First-principles data

compound  case  theory  remark  result
Ta-site Li in amorphous TaC  mean over sites  DFT-r2SCAN  not checked against measurements; a learned potential made the glass; some hops don't start from their lowest state; only 2 sites gave a value; sites were chosen for an easy hop of the host's atom  defect-pair binding energy with a neighbouring V_Ta (positive: attractive, negative: repulsive) -0.15 eV
Ta-site Re in amorphous Ta50N32O18  mean over sites  DFT-r2SCAN  not checked against measurements; a learned potential made the glass; only 2 sites gave a value; sites were chosen for an easy hop of the host's atom  defect-pair binding energy with a neighbouring V_Ta (positive: attractive, negative: repulsive) -0.02 eV; E_a(vacancy hop) − E_a(Ta self-hop), from barrier difference minus vacancy binding 0.71 eV